Crystal & Symmetry & Case & Method & Remark & Result \\
\hline
Cu$_{2}$CdSiS$_{4}$ & I-42m & - & r2SCAN with spin–orbit coupling & - & n$_{i}$(900 K) 1.5e+16 per cm³ \\
BaGa$_{2}$Te$_{2}$S$_{2}$ & Cccm & - & r2SCAN and r2SCAN+rVV10 & - & electronic part of the relative permittivity (ε$_{el}$) 5.97; ε$_{ion}$ 4.62; n 2.44; birefringence Δn 0.501; sub-gap reflectivity R 0.176; optical polarizability 32.2 Å³ per formula unit \\
SrCaMo$_{2}$O$_{8}$ & I-4m2 & p-type transport & r2SCAN with spin–orbit coupling & The holes are so heavy that they may hop rather than move in bands, which the calculation assumes & Seebeck coefficient S at T = 900 K and doping concentration 1e+18 cm⁻³ 910 μV/K; Seebeck coefficient S at T = 900 K and doping concentration 1e+19 cm⁻³ 711 μV/K; Seebeck coefficient S at T = 900 K and doping concentration 1e+20 cm⁻³ 513 μV/K; Seebeck coefficient S at T = 900 K and doping concentration 1e+21 cm⁻³ 314 μV/K \\
LaPdAs & P6$_{3}$/mmc & - & r²SCAN & - & pressure coefficient of the highest-frequency mode 4.3 cm-1/GPa; mode Grüneisen parameter γ(ω$_{max}$) 2.04; minimum phonon Gruneisen parameter with a low-frequency cutoff of 50 cm-1 0.5; B$_{0}$ 96 GPa \\